* Au2 Cu1 Zn4 (R-3m), (0001) surface plane, 13.6 Å film: WC (remark: doubtful: it includes the strain energy of another functional's geometry) γ_surf 0.90 J/m²
* Rh1 S1 Sb1 (P213), (001) surface plane, 6.0 Å film: HSE06 average nearest-neighbour interatomic distance 2.361 angstrom, film thickness t from the outermost nuclear positions 4.446 angstrom, minimum interatomic distance 2.276 angstrom
* La3PSe2 (C2/m): PET-OMat-S (machine-learned potential) formation energy per atom -1.92 eV atom⁻¹
* HfTiCoIn (P4mm): vdW-DF2 (remark: doubtful) net magnetic moment μ 0.21 μB per atom